Q: What does PET-MAD-S 1.6 (machine-learned potential) give for Cd4HgSeTe4 (I-4) (uniaxially strained by -2.4% along [110]) (remark: without LO-TO splitting)?
A: The top optical phonon is 168 cm⁻¹.